Simulation summary

otherwise clean Si(001)-2×1, strained by +3.0% in its plane, reaction SiH2Cl* → SiHCl* + H* (decomposition of an adsorbed fragment; the group's H moves to a surface Si atom that is three or more bonds from its site, and its Si atom bonds to a surface Si atom that is two bonds from its site) at the two atoms of one dimer (Si-SiH2Cl and Si-Cl), 2.51 nm² cell by rev-vdW-DF2//r2SCAN+rVV10 (remark: r2SCAN+rVV10 missed its lab check on barriers; a bare dimer is flat rather than buckled in some state; a lower path may exist; on this stretched face a flat dimer may be lower) -> ΔE‡ 1.30 eV, activation energy of the reverse reaction 2.08 eV
H-terminated Si₀.₅Ge₀.₅(100)-(2×1) (one H per dimer atom), reaction Si-H* + AsH3 → Si-AsH2* + H2, A = 1.22 nm² per cell by ωB97M-V//r2SCAN+rVV10 (remark: r2SCAN+rVV10 missed its lab check on barriers; one random arrangement of the alloy) -> activation barrier from the adsorbed state 2.47 eV, transition-state energy relative to the separated reactants 2.17 eV
OH-terminated amorphous HfO₂ (6.7 OH nm⁻²), reaction WCl5 → WCl4* + Cl*, A = 1.19 nm² per cell by optB88-vdW//r2SCAN+rVV10 (remark: r2SCAN+rVV10 missed its lab check on barriers; a higher saddle may lie on the way; includes a rearrangement of the surface; one patch of a glass that a learned potential made; other bonds change too) -> activation barrier from the adsorbed state 0.37 eV
OH-terminated amorphous SiO₂ (4.1 OH nm⁻²), reaction Ru(PhEt)(Et-chd) → Ru(PhEt)* + Et-chd (Ru(PhEt)(Et-chd) = (1-ethyl-1,4-cyclohexadiene)(ethylbenzene)ruthenium) at a full inhibitor layer of (dimethylamino)trimethylsilane (bound by SiMe3(NMe2) + H* → SiC3H9* + C2H7N; 2.8 per nm²), A = 1.45 nm² per cell by HSE06-D3(BJ)//r2SCAN+rVV10 (remark: not checked against measurements; a higher saddle may lie on the way; crowded by its periodic images; from a constrained structure, not a true saddle; one patch of a glass that a learned potential made; the constraint may raise the top; the slab has a lower form; the top is only rough) -> activation barrier from the adsorbed state 4.04 eV
amorphous Si3N4 with 4.3 NH2 and 4.3 NH per nm², carrying the product of Ru(chd)(CO)3 → Ru(chd)(CO)2* + CO, reaction Ru(chd)(CO)2* + H2 → RuH(CO)2(chd·H)* (and then RuC8H10O2 leaves to the gas), A = 1.16 nm² per cell by optB88-vdW//r2SCAN+rVV10 (remark: not checked against measurements; its edge-sharing tetrahedra may be unusually reactive; one patch of a glass that a learned potential made; the slab has a lower form) -> activation barrier from the adsorbed state 0.87 eV, transition-state energy relative to the separated reactants 0.65 eV, energy change of reaction from isolated reactants to adsorbed products 0.04 eV, reaction energy to the fully separated products, referenced to the separated reactants 0.88 eV, desorption energy of the gaseous by-product 0.85 eV
amorphous Al2O3 with 7.2 OH per nm², reaction C2F3O2* + H* → CF3COOH at a full inhibitor layer of CF3COOH (bound by CF3COOH + OH* → C2O2F3* + H2O; 3.6 per nm²), 1.11 nm² cell by HSE06-D3(BJ)//r2SCAN+rVV10 (remark: r2SCAN+rVV10 missed its lab check on layers' densities and losses; one patch of a glass that a learned potential made; the slab has a lower form) -> energy barrier to reaction 0.93 eV, reaction energy to the adsorbed products 0.83 eV, ΔE_rxn to the separated products 1.60 eV, desorption energy of the gaseous by-product 0.77 eV
amorphous Al3O3N, reaction Al-N + H2O → Al-OH + H-N of one molecule with one Al-N bond, at one 1.87 Å bond picked for a low transition state, with the attacked Al bonded to 3 O and 1 N, and the leaving N to 4 Al at angles of 87°, 116° and 129° to the bond by r2SCAN+rVV10 (remark: barely checked against measurements; a learned potential made the glass; other bonds change too; probably about 0.2 eV too low, to judge by coupled cluster on molecules; the search is unsure in glasses with a metal; includes the molecule's move from another atom, where it may react more easily; the attacked bond doesn't fully break) -> transition-state energy above the molecule's lowest state beside the bond 0.49 eV
(111)-oriented germanium in which every top surface atom carries one Cl atom, etch step (*Ge)3GeCl + HF(g) → (*Ge)2GeClF + *GeH (HF breaking the Ge-Ge back bond), simulation cell of 1.25 nm² by HSE06-D3(BJ)//r2SCAN+rVV10 with a ωB97M-V cluster correction (remark: r2SCAN+rVV10 missed its lab check on barriers) -> activation energy from the adsorbed state 2.58 eV, transition-state energy relative to the separated reactants 2.45 eV, reverse barrier height 1.45 eV
AlN(101̄0) with NH₂ on every surface Al and H on every surface N, one per atom, reaction N-AlCl2* + H → N-AlCl* + HCl (ligand's removal by a hydrogen atom; following N-H* + AlCl3 → N-AlCl2* + HCl; the grafted Al is bonded to one N and two NH2 of the surface), A = 0.93 nm² per surface cell by ωB97M-V//r2SCAN+rVV10 (remark: not checked against measurements) -> activation energy from the adsorbed state 1.09 eV, transition-state energy relative to the separated reactants 1.12 eV, barrier for the back reaction of the adsorbed products 0.17 eV, overall reaction barrier, maximum energy rise from any state to a subsequent state, including product desorption 1.12 eV